alpha-alumina, (Si_Al–Zr_Al) defect complex, charge -1, spin 1/2, about C1 symmetry, nucleus: Zr with 6 O at 2.10 to 2.23 Å, part of the defect and with the most spin by r²SCAN on HSE06 geometries (remark: hardly checked against measurements for such a metal; this charge is never the stable one; much of the isotropic part may be the PAW potential's error; the isotropic part is numerically unsure by about 3 MHz; the orbital term is left out, and may be large; the isotropic part lacks core polarization; in a test radical the isotropic part was over 25% off the all-electron value) => ⁹¹Zr isotropic hyperfine coupling constant 96.6 MHz
monoclinic ZrO2 (space group P21/c), Nb on Zr's site, charge 0, spin 1/2, about C1 symmetry, nucleus: Zr with 7 O at 2.05 to 2.28 Å, 3.43 Å from the atom with the most spin by r²SCAN on HSE06 geometries (remark: hardly checked against measurements for such a metal; the isotropic part is numerically unsure by about 3 MHz; the isotropic part lacks core polarization; in a test radical the isotropic part was over 25% off the all-electron value) => ⁹¹Zr isotropic hyperfine coupling constant -10.8 MHz
ZrSiO4 (space group I41/amd), F on O's site next to N on O's site, charge +1, spin 1/2, about Cs symmetry, nucleus: Zr with 6 O at 2.07 to 2.25 Å, 1 N at 2.22 Å and 1 F at 2.61 Å, 2.22 Å from the atom with the most spin by PBEsol on HSE06 geometries (remark: the isotropic part is numerically unsure by about 3 MHz; the isotropic part lacks core polarization) => ⁹¹Zr isotropic hyperfine coupling constant 11.8 MHz
HZO (HfZrO₄) (space group Pc), (F_O–N_O) defect complex, polar orthorhombic phase, Hf and Zr in alternate (001) planes, charge -1, spin 1/2, on the O site with 1 Hf and 2 Zr at a mean 2.11 Å and the O site with 2 Hf and 2 Zr at a mean 2.19 Å, about C1 symmetry, nucleus: Zr with 6 O at 2.11 to 2.41 Å and 1 F at 2.17 Å, with the most spin by DD-PBE0 on HSE06 geometries (remark: hardly checked against measurements for such a metal; much of the isotropic part may be the PAW potential's error; the isotropic part is numerically unsure by about 3 MHz; the orbital term is left out, and may be large; the isotropic part lacks core polarization) => ⁹¹Zr isotropic hyperfine coupling constant 84.0 MHz
monoclinic hafnium oxide, (Ca_Hf–Zr_Hf) defect complex, charge -1, spin 1/2, about C1 symmetry, nucleus: Zr with 7 O at 1.95 to 2.30 Å, part of the defect, 3.83 Å from the atom with the most spin by PBEsol on HSE06 geometries (remark: this charge is never the stable one; the isotropic part is numerically unsure by about 3 MHz; the isotropic part lacks core polarization) => ⁹¹Zr isotropic hyperfine coupling constant 0.22 MHz
wurtzite AlN (space group P63mc), Zr on Al's site next to interstitial N, charge +1, spin 1/2, about C1 symmetry, nucleus: Zr with 6 N at 2.03 to 2.66 Å, part of the defect, 2.06 Å from the atom with the most spin by DD-PBE0 on HSE06 geometries (remark: the isotropic part is numerically unsure by about 3 MHz; the isotropic part lacks core polarization) => ⁹¹Zr isotropic hyperfine coupling constant 9.22 MHz
β-Ga2O3 (space group C2/m), Zr on Ga's site next to interstitial O, charge 0, spin 1/2, on the Ga site with 6 O at a mean 2.00 Å, about C1 symmetry, nucleus: Zr with 7 O at 2.05 to 2.24 Å, part of the defect, 2.08 Å from the atom with the most spin by HSE06 hybrid DFT (remark: this charge is never the stable one; the isotropic part is numerically unsure by about 3 MHz; the isotropic part lacks core polarization) => ⁹¹Zr isotropic hyperfine coupling constant 16.1 MHz